PBEsol ΔSCF on r²SCAN+rVV10 geometries run on Ru(0001), with a quarter layer of O in hcp hollows (2×2), surface Ru atom (bonded to H and 9 Ru, and to C of the adsorbate; 1.2 Å below the adsorbate-free surface's top heavy atom) beside intact adsorbed Pt(MeCp)Me3, coverage 0.99 per nm² (remark: its lab check passed, but had no case like this; partly dissociated, with a bond stretched by over 18%) finished: core-level Ru 3d5/2 binding-energy shift (relative to the substrate's own line) = -0.33 eV
HSE06 ΔSCF on r²SCAN+rVV10 geometries run on bare MgO(100) surface, Ru atom (in a molecule with no bond to the surface; bonded to 10 C) of intact adsorbed Ru(EtCp)2, coverage 0.71 per nm² (remark: not checked against measurements; less sure for a transition metal in a compound) finished: core-level Ru 3d5/2 binding-energy shift (relative to Ru bonded to 10 C in gaseous Ru(EtCp)2) = -0.64 eV
HSE06 ΔSCF on r²SCAN+rVV10 geometries run on hydroxylated α-Al₂O₃ (0001) facet with bridge-bonded OH at a surface concentration of 15.3/nm², Ru atom (in a molecule with no bond to the surface; bonded to 7 C) of intact adsorbed tricarbonyl(1,3-cyclohexadiene)ruthenium, coverage 0.73 per nm² (remark: not checked against measurements; less sure for a transition metal in a compound) finished: core-level Ru 3d5/2 binding-energy shift (relative to Ru bonded to 7 C in gaseous Ru(chd)(CO)3) = -0.85 eV
PBEsol ΔSCF on r²SCAN+rVV10 geometries run on bare Si0.5Ge0.5(100), with buckled dimers (p(2×2)), Ru atom (bonded to H and 6 C, and to 2 Si and Ge of the surface) of intact adsorbed Ru(EtCp)2, coverage 0.82 per nm² (remark: not checked against measurements; one random arrangement of the alloy; partly dissociated, with a bond stretched by over 18%; less sure for a transition metal in a compound) finished: core-level Ru 3d5/2 binding-energy shift (relative to Ru bonded to 10 C in gaseous Ru(EtCp)2) = -0.24 eV